Simulation summary

YNbSi (100) [P4/nmm, #129], 13.9-Å-thick slab; r2SCAN meta-GGA; electronic DOS in a window of about ±0.2 eV centered on the Fermi energy: 0.953 states/eV per atom
Ta2Ni3Al (10-10) [P63/mmc, #194], 4.2-Å-thick slab; v2-sregTM (remark: doubtful: the result may owe much to the strain of another method's geometry); electronic DOS in a window of about ±0.2 eV centered on the Fermi energy: 1.144 states/eV per atom
MnCuGa [P-62m], (10-10) surface, 8.1 Å film; HSE06 hybrid DFT; electronic DOS in a window of about ±0.2 eV centered on the Fermi energy: 0.307 states/eV per atom; spin polarisation of the electronic states near the Fermi level: -35.91 %; largest local magnetic moment (spin contribution): 4.332 Bohr magnetons
CoFe [Pm-3m, #221]; r2SCAN meta-GGA; electronic DOS in a window of about ±0.2 eV centered on the Fermi energy: 0.356 states/eV per atom; mean Fermi velocity ⟨v_F⟩: 5.907 10⁵ m/s; spin polarisation of the electronic states near the Fermi level: -22.03 %; largest local magnetic moment (spin contribution): 3.113 Bohr magnetons; orbital moment of the most magnetic element: 0.053 Bohr magnetons; vs lab value: ordered moment 2.9 μB (for Fe)
Nb5Fe [Cmmm, #65]; GGA-PBEsol; electronic DOS in a window of about ±0.2 eV centered on the Fermi energy: 0.839 states/eV per atom; spin polarisation of the electronic states near the Fermi level: 3.63 %; largest local magnetic moment (spin contribution): 0.559 Bohr magnetons
WRuB4 (11-20) [P-6m2, #187], 4.4-Å-thick slab; r2SCAN meta-GGA; electronic DOS in a window of about ±0.2 eV centered on the Fermi energy: 0.405 states/eV per atom
Sc4GaC2Sb (11-20) [P-6m2, #187], 6.6-Å-thick slab; DFT-LDA; electronic DOS in a window of about ±0.2 eV centered on the Fermi energy: 0.281 states/eV per atom
YZrN2 [P4/mmm, #123]; HSE06 hybrid DFT; electronic DOS in a window of about ±0.2 eV centered on the Fermi energy: 0.185 states/eV per atom; mean Fermi velocity ⟨v_F⟩: 10.34 10⁵ m/s
Ca5PdAu4, (110)-oriented film, thickness ≈ 8 Å, Cu substituted for the outermost Au; GGA-PBEsol; electronic DOS in a window of about ±0.2 eV centered on the Fermi energy: 0.560 states/eV per atom
iridium (Ir) [P63/mmc, #194]; optPBE-vdW; electronic DOS in a window of about ±0.2 eV centered on the Fermi energy: 1.031 states/eV per atom; mean Fermi velocity ⟨v_F⟩: 5.591 10⁵ m/s
Sc3GeTe2 (010) [Fddd, #70], 8.5-Å-thick slab; r2SCAN meta-GGA; electronic DOS in a window of about ±0.2 eV centered on the Fermi energy: 0.399 states/eV per atom
Ru2PtNiAl4 [P4mm, #99]; MGGAC; electronic DOS in a window of about ±0.2 eV centered on the Fermi energy: 0.331 states/eV per atom
Ti3CoPd2 [P4/mmm, #123]; HSE06 hybrid DFT; electronic DOS in a window of about ±0.2 eV centered on the Fermi energy: 0.417 states/eV per atom; spin polarisation of the electronic states near the Fermi level: 48.99 %; largest local magnetic moment (spin contribution): 1.584 Bohr magnetons
TiTaIn2 [P4/mmm], (110) surface, 6.2 Å film; GGA-PBEsol; electronic DOS in a window of about ±0.2 eV centered on the Fermi energy: 0.958 states/eV per atom
Sr2RhZn [R3m], (11-20) surface, 8.6 Å film; HSE06 hybrid DFT (remark: doubtful); electronic DOS in a window of about ±0.2 eV centered on the Fermi energy: 0.466 states/eV per atom
BaCuSi [P4/nmm, #129]; r²SCAN+SOC; electronic DOS in a window of about ±0.2 eV centered on the Fermi energy: 0.484 states/eV per atom